Crystal  Case  Method  Remark  Result
amorphous In-Ga oxide (In:Ga = 3:1)  O atom (bonded to 2 In and 2 Ga at 1.93 to 2.47 Å), defect-free, quenched sample 7  r²SCAN with semicore states  such values missed their lab check; a learned potential made the glass  nuclear quadrupole coupling constant C_Q of ¹⁷O -2.42 MHz
a-InGaZnO4 at a low density of 5.53 g/cm³  O atom (bonded to 2 In and 1 Ga; 2.88 Å from the defect) at an O vacancy with one H 2.2 Å away (charge -1; as H on metal; the missing O was bonded to 2 In and 1 Ga; the metals nearest to the vacant site are In at 1.4 Å, In at 1.9 Å, Ga at 2.9 Å, Zn at 3.0 Å and Ga at 3.1 Å)  HSE06 on r²SCAN geometries  such values missed their lab check; a learned potential made the glass; it may ionize in a larger cell; metals trap two of the electrons, and in HSE06 such forms are almost never as stable as charge +1  nuclear quadrupole coupling constant C_Q of ¹⁷O 4.14 MHz
amorphous In-Ga-Zn oxide (In:Ga:Zn = 1:3:2)  O atom (bonded to 1 In, 1 Ga and 1 Zn; 3.19 Å from the defect) at an O vacancy holding one H (charge -1; as H on metal; the missing O was bonded to 2 In, 1 Ga and 1 Zn; nearest metals Ga at 2.1 Å, In at 2.2 Å, Zn at 2.2 Å, In at 2.4 Å and Zn at 3.2 Å)  HSE06 on r²SCAN geometries  such values missed their lab check; a learned potential made the glass; it may ionize in a larger cell; metals trap two of the electrons, and in HSE06 such forms are almost never as stable as charge +1  nuclear quadrupole coupling constant C_Q of ¹⁷O 4.18 MHz
amorphous Ga-Zn oxide (Ga:Zn = 1:1)  O atom (bonded to 3 Ga; 3.37 Å from the defect) at an O vacancy holding one H (charge +1; as H on metal; the missing O was bonded to 2 Ga and 1 Zn; nearest metals Ga at 1.8 Å, Ga at 1.9 Å, Zn at 2.6 Å, Zn at 2.9 Å and Ga at 3.3 Å)  r2SCAN  such values missed their lab check; a learned potential made the glass  nuclear quadrupole coupling constant C_Q of ¹⁷O 5.38 MHz; η (EFG) 0.25
amorphous ternary oxide containing indium and gallium in a mole ratio of 1 to 1  O atom (bonded to 2 In and 2 Ga; 3.42 Å from the defect) at interstitial H (charge +1; as a hydroxyl; nearest metals In at 2.5 Å, Ga at 2.5 Å, Ga at 2.7 Å, Ga at 3.1 Å and Ga at 3.1 Å)  HSE06 on r²SCAN geometries  such values missed their lab check; a learned potential made the glass; includes a lasting rearrangement of the glass  nuclear quadrupole coupling constant C_Q of ¹⁷O 3.43 MHz
amorphous oxide with a metal composition of In:Ga:Zn = 3:2:1  O atom (bonded to 4 In; 3.24 Å from the defect) at an O vacancy holding one H (charge -1; as H on metal; the missing O was bonded to 3 In; nearest metals In at 1.9 Å, In at 2.0 Å, In at 2.4 Å, In at 3.0 Å and Ga at 3.5 Å)  HSE06 on r²SCAN geometries  such values missed their lab check; a learned potential made the glass; metals trap two of the electrons, and in HSE06 such forms are almost never as stable as charge +1  nuclear quadrupole coupling constant C_Q of ¹⁷O 1.84 MHz
amorphous ternary oxide containing gallium and zinc in a mole ratio of 1 to 2  O atom (bonded to 1 Ga and 2 Zn; 2.33 Å from the defect) at interstitial H (charge +1; as a hydroxyl; nearest metals Zn at 2.5 Å, Zn at 2.5 Å, Zn at 2.5 Å, Zn at 2.8 Å and Zn at 2.8 Å)  r2SCAN  such values missed their lab check; a learned potential made the glass  nuclear quadrupole coupling constant C_Q of ¹⁷O 4.40 MHz; η (EFG) 0.58
amorphous oxide with a metal composition of In:Ga:Zn = 5:1:6  O atom (bonded to 2 In and 2 Zn; 2.97 Å from the defect) at interstitial H (charge -1; as H on metal; nearest metals Zn at 1.6 Å, Zn at 1.9 Å, In at 2.0 Å, Zn at 2.2 Å and In at 3.4 Å)  LAK on r²SCAN geometries  such values missed their lab check; a learned potential made the glass; usually not the lowest form at this charge  nuclear quadrupole coupling constant C_Q of ¹⁷O 4.08 MHz
amorphous Ga-Zn oxide (Ga:Zn = 2:1)  O atom (bonded to 1 Ga and 2 Zn; to 1 Ga and 3 Zn without the defect; 2.95 Å from the defect) at an O vacancy (charge +2; the missing O was bonded to 2 Ga and 1 Zn; nearest metals Zn at 2.4 Å, Ga at 2.5 Å, Ga at 2.8 Å, Ga at 2.9 Å and Zn at 3.3 Å)  LAK on r²SCAN geometries  such values missed their lab check; a learned potential made the glass  nuclear quadrupole coupling constant C_Q of ¹⁷O 4.38 MHz
amorphous oxide with a metal composition of In:Ga:Zn = 1:4:1  O atom (bonded to 3 Ga at 1.89 to 1.90 Å), undefected host, quenched structure no. 5  r²SCAN with semicore states  such values missed their lab check; a learned potential made the glass  nuclear quadrupole coupling constant C_Q of ¹⁷O 6.03 MHz
amorphous In-Zn oxide (In:Zn = 1:2)  O atom (bonded to 1 In and 3 Zn at 1.99 to 2.17 Å), defect-free, quenched sample 7  r²SCAN with semicore states  such values missed their lab check; a learned potential made the glass; the sign means little, as η is near 1  nuclear quadrupole coupling constant C_Q of ¹⁷O -3.13 MHz
amorphous ternary oxide containing indium and gallium in a mole ratio of 1 to 5  O atom (bonded to 3 Ga; 2.95 Å from the defect) at an O vacancy (charge +2; the missing O was bonded to 1 In and 2 Ga; nearest metals Ga at 2.4 Å, Ga at 2.6 Å, In at 2.6 Å, In at 3.0 Å and Ga at 3.1 Å)  HSE06 on r²SCAN geometries  such values missed their lab check; a learned potential made the glass; includes a lasting rearrangement of the glass  nuclear quadrupole coupling constant C_Q of ¹⁷O 6.28 MHz
amorphous oxide with a metal composition of In:Ga:Zn = 1:1:2  O atom (bonded to 2 Ga and 1 Zn; 3.30 Å from the defect) at an O vacancy (charge +2; the missing O was bonded to 2 In and 1 Ga; nearest metals In at 2.3 Å, In at 2.3 Å, Ga at 3.2 Å, Ga at 3.3 Å and Ga at 3.3 Å)  LAK on r²SCAN geometries  such values missed their lab check; a learned potential made the glass; includes a lasting rearrangement of the glass  nuclear quadrupole coupling constant C_Q of ¹⁷O 5.25 MHz
Ga2O3 with an amorphous structure  O atom (neighbours Ga at 1.76 Å (which has 4 O), Ga at 1.90 Å (4 O), Ga at 2.05 Å (6 O); 3.6 Å from the defect) at an O vacancy with one H 2.3 Å away (charge -1; as H on metal; the missing O was bonded to 3 Ga; the metals nearest to the vacant site are Ga at 1.0 Å, Ga at 1.7 Å, Ga at 3.0 Å, Ga at 3.5 Å and Ga at 3.6 Å)  HSE06 on r²SCAN geometries  such values missed their lab check; a learned potential made the glass; metals trap two of the electrons; includes a lasting rearrangement of the glass  nuclear quadrupole coupling constant C_Q of ¹⁷O 5.86 MHz; η (EFG) 0.65
amorphous ternary oxide containing indium and gallium in a mole ratio of 2 to 1  O atom (bonded to 2 In and 2 Ga; to 2 In and 1 Ga without the defect; 2.53 Å from the defect) at an O vacancy holding two H (charge 0; as two H on metals; the missing O was bonded to 2 In and 2 Ga; nearest metals In at 1.9 Å, Ga at 2.1 Å, In at 2.1 Å, Ga at 2.9 Å and Ga at 3.4 Å)  LAK on r²SCAN geometries  such values missed their lab check; a learned potential made the glass; includes a lasting rearrangement of the glass  nuclear quadrupole coupling constant C_Q of ¹⁷O 3.85 MHz
amorphous ternary oxide containing indium and zinc in a mole ratio of 2 to 1  O atom (bonded to 3 In and 1 Zn; 3.22 Å from the defect) at an O vacancy holding one H (charge +1; as H on metal; the missing O was bonded to 4 In; nearest metals In at 1.9 Å, In at 2.1 Å, In at 2.4 Å, In at 2.6 Å and In at 3.3 Å)  r2SCAN  such values missed their lab check; a learned potential made the glass  nuclear quadrupole coupling constant C_Q of ¹⁷O 2.75 MHz; η (EFG) 0.56
amorphous In-Ga oxide (In:Ga = 1:2)  O atom (bonded to 1 In and 2 Ga; 2.78 Å from the defect) at an O vacancy (charge 0; the missing O was bonded to 3 In and 1 Ga; nearest metals In at 1.7 Å, Ga at 2.1 Å, In at 2.3 Å, In at 2.4 Å and Ga at 3.0 Å)  HSE06 on r²SCAN geometries  such values missed their lab check; a learned potential made the glass; the sign means little, as η is near 1  nuclear quadrupole coupling constant C_Q of ¹⁷O 4.48 MHz
amorphous In-Ga-Zn oxide (In:Ga:Zn = 2:1:1)  O atom (bonded to 1 In and 2 Ga; 3.16 Å from the defect) at an O vacancy holding one H (charge -1; as H on metal; the missing O was bonded to 3 In and 1 Zn; nearest metals Zn at 1.7 Å, In at 1.9 Å, In at 2.0 Å, In at 2.4 Å and Ga at 3.7 Å)  LAK on r²SCAN geometries  such values missed their lab check; a learned potential made the glass; it may ionize in a larger cell; metals trap two of the electrons, and in HSE06 such forms are almost never as stable as charge +1  nuclear quadrupole coupling constant C_Q of ¹⁷O 4.21 MHz
amorphous oxide with a metal composition of In:Ga:Zn = 2:3:1  O atom (bonded to 1 Ga and 2 Zn; to 1 Ga and 3 Zn without the defect; 3.34 Å from the defect) at an O vacancy (charge +2; the missing O was bonded to 1 In and 2 Ga; nearest metals Ga at 2.4 Å, In at 2.5 Å, Ga at 3.4 Å, In at 3.4 Å and Ga at 3.4 Å)  LAK on r²SCAN geometries  such values missed their lab check; a learned potential made the glass; includes a lasting rearrangement of the glass  nuclear quadrupole coupling constant C_Q of ¹⁷O 4.80 MHz
amorphous ternary oxide containing gallium and zinc in a mole ratio of 5 to 1  O atom (bonded to 3 Ga; to 2 Ga without the defect; 2.98 Å from the defect) at an O vacancy (charge +2; the missing O was bonded to 3 Ga; nearest metals Ga at 2.1 Å, Ga at 2.6 Å, Ga at 2.7 Å, Ga at 2.9 Å and Ga at 3.8 Å)  LAK on r²SCAN geometries  such values missed their lab check; a learned potential made the glass; includes a lasting rearrangement of the glass  nuclear quadrupole coupling constant C_Q of ¹⁷O 5.99 MHz
amorphous oxide with a metal composition of In:Ga:Zn = 10:1:1  O atom (bonded to 3 In and 1 Zn at 2.04 to 2.28 Å), undefected host, quenched structure no. 5  r²SCAN with semicore states  such values missed their lab check; a learned potential made the glass  nuclear quadrupole coupling constant C_Q of ¹⁷O 3.44 MHz
amorphous oxide with a metal composition of In:Ga:Zn = 5:1:3  O atom (bonded to 2 In, 1 Ga and 1 Zn; 2.69 Å from the defect) at an O vacancy with one H 3.8 Å away (charge -1; as H on metal; the missing O was bonded to 1 Ga and 2 Zn; the metals nearest to the vacant site are In at 1.6 Å, In at 1.8 Å, Zn at 1.9 Å, Zn at 3.5 Å and In at 3.6 Å)  r2SCAN  such values missed their lab check; a learned potential made the glass; it may ionize in a larger cell; metals trap two of the electrons, and in HSE06 such forms are almost never as stable as charge +1  nuclear quadrupole coupling constant C_Q of ¹⁷O -3.23 MHz; η (EFG) 0.56
amorphous Ga-Zn oxide (Ga:Zn = 1:5)  O atom (bonded to 2 Ga and 1 Zn at 1.84 to 1.88 Å), defect-free, quenched sample 4  r²SCAN with semicore states  such values missed their lab check; a learned potential made the glass  nuclear quadrupole coupling constant C_Q of ¹⁷O 4.85 MHz
amorphous oxide with a metal composition of In:Ga:Zn = 2:1:2  O atom (bonded to 2 Ga and 1 Zn at 1.83 to 1.96 Å), undefected host, quenched structure no. 7  LAK on r²SCAN geometries  such values missed their lab check; a learned potential made the glass  nuclear quadrupole coupling constant C_Q of ¹⁷O 4.52 MHz